DFT results

| Formula | Symmetry | Theory | Volume [Å³ per atom] |
|---|---|---|---|
| CuHgO2 | P2_1/c | r2SCAN+rVV10 | 13 |
| EuAl2H8 | P-1 | r2SCAN meta-GGA | 10 |
| Si(TeO3)2 | P2_1/c | DFT (PBE) | 15 |
| Sc2Al | P6_3/mmc | r2SCAN meta-GGA | 21 |